Simulation summary

[HISS] an O vacancy with added N near the interface of amorphous HfO2 on amorphous SiO2, 2.0 Å into the amorphous HfO2 from interface 1 (remark: one site in one model; the same calculation in HSE06 missed its lab check): defect level (+2/-1) above EV of a-HfO2 = 2.03 eV
[TASK] O interstitial near the amorphous HfO2/amorphous Al2O3 interface, at a depth of 1.7 Å in amorphous Al2O3 from interface 1, bonded to 2 Al + 1 Hf for q = +2 and to 3 Al for q = -2 (remark: one site in one model; a metastable level in HSE06; the glass itself may hold the carrier; includes a wider rearrangement of the stack; its depth differs with its charge; the same calculation in HSE06 missed its lab check): defect level (-1/-2) above EV of a-HfO2 = 0.84 eV